formula & symmetry & case & theory & remark & result \\
\hline
diamond-cubic germanium & - & complex of Al on a lattice site and N on a lattice site, at the measured lattice, charge 0, atom: Al with 1 N at 2.01 Å and 3 Ge at 2.51 to 2.52 Å, part of the defect & PBEsol ΔSCF on r²SCAN geometries & such values missed their lab check, which had only other elements; one k-point can split like atoms by about 0.3 eV; less sure, as charge may have moved towards the hole & ΔE$_B$(Al 2p) relative to Al_Ge (q = -1) 1.08 eV \\
wurtzite aluminium nitride & - & complex of Al-site Si and a vacancy on the N sublattice, charge 0, atom: Al with 3 N at 1.89 to 1.93 Å, 1.8 Å from the defect & PBEsol ΔSCF on r²SCAN geometries & such values missed their lab check, which had only other elements & Al 2p XPS chemical shift relative to the defect-free host -0.28 eV \\
rhombohedral LaAlO3 & R-3c & Sn on Al's site, charge +1, atom: Al with 6 O at 1.90 to 1.91 Å, 5.4 Å from the defect & PBEsol ΔSCF on r²SCAN geometries & such values missed their lab check, which had only other elements & Al 2p XPS chemical shift relative to the defect-free host 0.09 eV \\
α-aluminum(III) oxide & R-3c, rhombohedral & interstitial H atom, charge -1, atom: Al with 1 H at 1.65 Å and 6 O at 1.87 to 2.16 Å, 1.6 Å from the defect & HSE06 ΔSCF on r²SCAN geometries & such values missed their lab check, which had only other elements & Al 2p XPS chemical shift relative to the defect-free host -0.51 eV \\
a-Al$_2$O$_3$ on monolayer WSe$_2$ & - & Al atom (bonded to 4 O at 1.74 to 1.82 Å; 2.2 Å into the amorphous Al2O3 from the interface) in a stack & HSE06 ΔSCF on HSE06+D3(BJ) geometries & atoms' shifts narrowly missed their lab check; one small model of the interface; the frozen core made Al's shifts 12% off in test molecules & Al 2p core-electron binding energy shift (ΔCEBE), with the a-Al$_2$O$_3$ interior average set to zero -0.12 eV \\
Al$_2$O$_3$ on the Ga-terminated GaSb(001) surface & - & Al atom (bonded to 5 O at 1.78 to 1.98 Å; 5.5 Å into the amorphous Al2O3 from the interface) in a stack & HSE06 ΔSCF & atoms' shifts narrowly missed their lab check; one small model of the interface; the frozen core made Al's shifts 12% off in test molecules & Al 2p core-electron binding energy shift (ΔCEBE), with the a-Al$_2$O$_3$ interior average set to zero 0.63 eV \\
orthorhombic HfO$_2$(100) film on an amorphous Al$_2$O$_3$ substrate & - & Al atom (bonded to 5 O at 1.81 to 1.97 Å; 2.3 Å into the amorphous Al2O3 from the interface) in a stack & PBEsol ΔSCF on HSE06 geometries & atoms' shifts narrowly missed their lab check; one small model of the interface; the frozen core made Al's shifts 12% off in test molecules & Al 2p core-electron binding energy shift (ΔCEBE), with the a-Al$_2$O$_3$ interior average set to zero 0.49 eV; initial-state contribution to the Al 2p core-level shift relative to the mean line inside the amorphous Al$_2$O$_3$ 0.61 eV; Al 2p final-state shift vs. the mean BE inside the a-Al$_2$O$_3$ layer -0.12 eV \\
amorphous Al2O3 on amorphous SiO2 & - & Al atom (bonded to 4 O at 1.70 to 1.80 Å; 2.3 Å from the defect's centre; at the interface) at interstitial H (charge +1; 1.5 Å into the amorphous SiO2 from the interface) in a stack & HSE06 ΔSCF & atoms' shifts narrowly missed their lab check; one small model of the interface; includes a wider rearrangement of the stack; the frozen core made Al's shifts 12% off in test molecules; not converged with the cell's size & E$_B$ − ⟨E$_B$⟩ for Al 2p (average taken inside the amorphous Al$_2$O$_3$ without the defect) 0.59 eV \\